Simulation summary

the reaction CCCHCHCC* → CHCHCC* + C2* on Mo(321) was studied in harmonic transition-state theory on RPBE//rev-vdW-DF2, where its log10 of the forward rate constant in s⁻¹ at 200 °C equals 1.8, its log10 of the forward rate constant in s⁻¹ at 300 °C equals 3.8, its log10 of the forward rate constant in s⁻¹ at 400 °C equals 5.2 and its log10 of the site-normalized backward rate constant in s⁻¹ at unit coverages, 300 °C equals 0.3.
the reaction SiC* → C* + Si* on Ru(10-15) was studied in harmonic transition-state theory on r2SCAN+rVV10//rev-vdW-DF2 (remark: the same calculation in rev-vdW-DF2 missed its lab check on barriers), where its log10 of the forward rate constant in s⁻¹ at 200 °C equals 11.2, its log10 of the forward rate constant in s⁻¹ at 300 °C equals 11.5, its log10 of the forward rate constant in s⁻¹ at 400 °C equals 11.7 and its log10 of the site-normalized backward rate constant in s⁻¹ at unit coverages, 300 °C equals 1.8.
the reaction Al(hfac)(CH3)2* → Al(CH3)2* + hfac* on Rh(111) (hfac: hexafluoroacetylacetonate) was studied in harmonic transition-state theory on r2SCAN+rVV10//rev-vdW-DF2 (remark: the same calculation in rev-vdW-DF2 missed its lab check on barriers; a bond is so stretched that an adsorbate may be little more than its pieces; DFT didn't follow the whole path; the slab's lower magnetic state isn't used), where its log10 of the forward rate constant in s⁻¹ at 200 °C equals 1.3, its log10 of the forward rate constant in s⁻¹ at 300 °C equals 3.5 and its log10 of the forward rate constant in s⁻¹ at 400 °C equals 5.1.
the surface reaction CHCHCHCHC_ads → CCHCHCHC_ads + H_ads on single-crystal Ir(211) was studied in harmonic transition-state theory on optB88-vdW//rev-vdW-DF2 (remark: the same calculation in rev-vdW-DF2 missed its lab check on barriers), where its log10 of the forward rate constant in s⁻¹ at 200 °C equals 10.4, its log10 of the forward rate constant in s⁻¹ at 300 °C equals 11.0, its log10 of the forward rate constant in s⁻¹ at 400 °C equals 11.4 and its log10 of the site-normalized backward rate constant in s⁻¹ at unit coverages, 300 °C equals 8.1.